LaNbSi₃ (#194), Sr-on-La substitution, substituted fraction x = 1/6 by BEEF-vdW (remark: doubtful: it includes the strain energy of another functional's geometry) -> substitution energy E_sub 1.30 eV
CaMo₂Ge₂C (#123), N-on-C substitution, substituted fraction x = 1/4 by HSE06 -> substitution energy E_sub -0.91 eV
MgCd2SSe2 (Cm), Br substituting for Se (site 4 of 4), 1 in 12 by PBEsol (remark: doubtful) -> substitution energy E_sub 0.73 eV
MgAlB₄ (#191), Sn-on-Al substitution, substituted fraction x = 1/4 by HSE06 (remark: doubtful: it includes the strain energy of another functional's geometry) -> substitution energy E_sub 3.78 eV
Ba2Ru7O18 (P-1), Al substituting for O (site 3 of 9), 1 in 18 by HSE06 (remark: doubtful: it includes the strain energy of another functional's geometry) -> substitution energy E_sub -1.64 eV
TaNb₂VN₄ (#25), Ti-on-Ta substitution, substituted fraction x = 1/4 by PET-MAD-S 1.6 (machine-learned potential) -> substitution energy E_sub -1.04 eV
wurtzite-stannite Cu₂CdSiS₄, Fe-on-Cu substitution, substituted fraction x = 1/8 by PBEsol -> substitution energy E_sub 1.11 eV
KNaPtTe₂ (#36), Cl-on-Te substitution (7-fold site), substituted fraction x = 1/12 by PBEsol -> substitution energy E_sub 0.01 eV
A15 Nb₃Al (#223), Ta-on-Nb substitution, substituted fraction x = 1/24 by BEEF-vdW (remark: doubtful: it includes the strain energy of another functional's geometry) -> substitution energy E_sub 0.09 eV
cubic perovskite SrFeO3 (Pm-3m), Cr substituting for Fe, 1 in 7 by r²SCAN+rVV10 (remark: doubtful: it includes the strain energy of another functional's geometry) -> substitution energy E_sub -1.45 eV
VRh₆Al (#123), Ni-on-Rh substitution (site 2 of 2), substituted fraction x = 1/24 by AM05 (remark: doubtful: it includes the strain energy of another functional's geometry) -> substitution energy E_sub 0.15 eV
Cu₂CdSiS₂Se₂ (#5), Sb-on-Cd substitution, substituted fraction x = 1/4 by HSE06 (remark: doubtful: it includes the strain energy of another functional's geometry) -> substitution energy E_sub 2.81 eV